{"formula": "cubic TiVMoCu", "sg": "F-43m, no. 216", "xc": "PBEsol", "bulk resistivity at room temperature [μΩ-cm]": 36.1}